First-principles data

PbGeSi8 (space group R3m) | r²SCAN | ΔHf 0.15 eV per atom
HfZrTiN3 (space group P63mc) | LAK (remark: doubtful: it includes the strain energy of another functional's geometry) | ΔHf -1.71 eV per atom
Ca2NH (space group P-3m1) | HSE06 | lowest q = 0 optical phonon frequency ν_opt (minus sign if imaginary) 144.3 1/cm
Ca3In6Bi2Sb (space group C2/m, no. 12) | PBEsol | density of states within about 0.4 eV of the Fermi energy 0.439 states/eV per atom | excess enthalpy over a mechanical mixture of P4/mmm CaIn2Bi and P4/mmm CaIn2Sb 0.526 meV atom⁻¹